Computed values

According to HISS, interstitially incorporated O close to where the SiO2 film meets the 4H-SiC(11-20) substrate (depth of 0.8 Å in amorphous SiO2 from interface 2, 3 Si neighbor(s) in charge state +2, 2 Si neighbor(s) in charge state -2) (remark: one site in one model; shallow levels aren't counted; includes a wider rearrangement of the stack; involves a charge that breaks a bond of the interface's own; probably a metastable form; the defect moves or rebonds away from this site; its depth differs with its charge) has an equilibrium defect charge at EF − EV = 0, referenced to the 4H-SiC valence band of 2 e.